DFT-PBEsol run on rhombohedral Si₂CGe (112̄0) surface (R3m), 6.7-Å-thick slab finished: work function = 4.54 eV
LAK run on triclinic ordered Sn₀.₂₅Si₀.₂₅Ge₀.₅ (P1), neutral Sn vacancy (V_Sn) (site 3 of 3), 24-atom supercell, referenced to the pure elements (remark: doubtful: it includes the strain energy of another functional's geometry) finished: formation energy = 2.61 eV
DFT-PBEsol run on Ga6P2AsSb3 (P3m1), neutral Ga-on-P antisite (site 1 of 2), 36-atom cell, from the pure elements finished: formation energy = 1.67 eV
DFT-PBE run on rhombohedral BaSr₂TiMoO₈ (R3m) finished: formation energy = -2.77 eV per atom
DFT-PBE run on Fe, (001) film, about 8 Å thick (remark: doubtful) finished: theoretical band gap = 0.00 eV
PBE+D3(BJ) run on CdI2-type PtO₂, 2D slab, 1L finished: cleavage energy = 0.47 J/m²
DFT-r2SCAN run on triclinic MoRe₂Se₄ (P1) finished: lattice constant a = 6.728 Å, lattice constant b = 6.731 Å, lattice constant c = 6.732 Å
PET-OMat-S (machine-learned potential) run on ordered InI₀.₆₂₅Cl₀.₃₇₅, 2D slab (remark: doubtful: the cell and its end members may not have kept one structure) finished: energy of mixing from InI and InCl as such sheets = 19.57 meV/atom
mBJ run on rhombohedral ordered InGa₀.₅Al₀.₅O₃ (R3) finished: mean electron effective mass = 0.33 electron masses
DFT (LDA) run on FeCoO₄, 2D slab finished: lattice constant a = 2.752 Å, lattice constant b = 4.768 Å, height between the outermost atoms = 1.885 Å
DFT-r2SCAN run on Zr₂CS MAX phase, Ti atom occupying a Zr lattice site (Ti_Zr), substituted fraction x = 1/16 finished: substitution energy = 0.57 eV
DFT-PBEsol run on InGaP2 (P3m1), (11-20) surface, 6.0 Å film finished: surface energy = 0.68 J/m²
PBE0@PBE run on monoclinic GeSi₂N₄ (010) surface (P2₁/m), 5.9-Å-thick slab finished: ionization potential = 7.43 eV
DFT-r2SCAN run on Ga3NSb2 (I-4m2) finished: density of states within about 0.2 eV of the Fermi level = 0.226 states/eV per atom
DFT (LDA) run on 2H-AlN (101̄0) surface, 8.0-Å-thick slab finished: surface energy = 2.47 J/m²
DFT-PBE run on Cd12Se9Te2S (Cm) finished: mean electron effective mass = 0.06 electron masses
SCAN run on cubic Si₄GeC₃ (P4̄3m), N atom occupying a C lattice site (N_C), substituted fraction x = 1/12 (remark: doubtful: it includes the strain energy of another functional's geometry) finished: substitution energy = -1.08 eV
PBEsol+D3(BJ)-ATM run on rhombohedral TlGaTeS (R3m), 2D slab, 1L finished: formation energy = -0.10 eV per atom
optB88-vdW run on Ga2TeSe (P3m1), sheet, 4 layers (remark: doubtful) finished: electron affinity = 5.30 eV
DFT-PBE run on Cu3Au-type VPt₃ (111) surface, 11.3-Å-thick slab finished: work function = 5.21 eV
DFT-PBEsol run on Tl3AsSeS2 (Cm) (remark: doubtful: the cell and its end members may not have kept one structure) finished: energy of mixing from Tl3AsSe3 and Tl3AsS3 in the R3m structure = -0.314 meV/atom
DFT-PBEsol run on cubic Cs₃AgCl₄ (Pm3̄m) finished: elastic Debye temperature = 141.0 K
DFT-PBEsol run on rhombohedral InGaZnO₄ (R3m), F atom occupying an O lattice site (F_O) (next to 1 Ga and 3 Zn), substituted fraction x = 1/16 finished: theoretical widest gap near the Fermi level = 0.958 eV, theoretical gap between filled and empty levels = 0.000 eV [measured: undoped InGaZnO4 (R-3m): band gap 3.5 eV (single crystal)]
PW91 run on MgCu₂ Laves phase, Pt atom occupying a Cu lattice site (Pt_Cu), substituted fraction x = 1/16 finished: density of states within about 0.4 eV of the Fermi level = 0.370 states/eV per atom